ZnNiTiO4 (P4122) | r2SCAN+U | mean net atomic charge of Zn from Bader analysis 1.36 e | mean net atomic charge of Ni from Bader analysis 1.31 e | mean net atomic charge of Ti from Bader analysis 2.38 e | mean net atomic charge of O from Bader analysis -1.26 e
CaIn2S4 (Imma) | r2SCAN shifted to the HSE06 gap | zero-frequency electronic refractive index 2.44 | ion-clamped dielectric constant 5.96 | index of refraction at 589 nm 2.61 | long-wavelength birefringence 0.028 | birefringence at 589 nm 0.062 | direct optical absorption onset E_onset at 1 μm⁻¹ 1.67 eV
LaMg3Rh (P21/m) | DFT (r2SCAN) | abs. cross section per particle volume (small sphere in water, 400–700 nm) 20 μm²/μm³ | abs. cross section per particle volume (small sphere in water, 700–1350 nm) 4.4 μm²/μm³
TlCuHgCl5 (No. 15) | r2SCAN+U+rVV10 | formation energy relative to the convex hull 77 meV atom⁻¹ | density 5.06 g/cm³ | formation energy E_f calculated with spin–orbit coupling (SOC) -0.775 eV/atom